Simulation summary

DFT-PBE run on TiVO4 (Pmn21), (100) surface plane, t_film = 5.8 Å finished: net magnetization = 0.17 Bohr magnetons per atom
DFT-PBEsol run on MnFe2NiB2 (Fmm2) finished: unit cell dimension a = 4.176 Å, b-axis lattice constant = 7.078 Å, c = 7.056 Å
DFT-PBEsol run on MnFe6 (C2/m), (100) surface plane, t_film = 13.1 Å finished: surface energy per unit area = 3.09 J/m²
HSE06@PBE run on InGaSTe (Pmn21), (100) surface plane, t_film = 6.1 Å finished: calculated direct band gap = 0.968 eV
PBE+D3(BJ) run on ZrSnS2Se2 (Pm), sheet, 3 layers (remark: doubtful) finished: electron work function = 6.00 eV
rigid-ion Morse (force field) run on Li4SiGeO6 (Cm) finished: B0 = 71 GPa
DFT-PBE run on SiO2 (Pna21), neutral O vacancy (site 2 of 2), 24-atom cell finished: average displacement of first-nearest-neighbor atoms away from the defect site = -0.308 Å, displacement d_max of the most displaced host atom = 0.579 Å
DFT-r2SCAN run on HfZrO4, (010) film, about 10 Å thick (on the ordered crystal's own axes), with S for the outermost O finished: electron affinity = 4.57 eV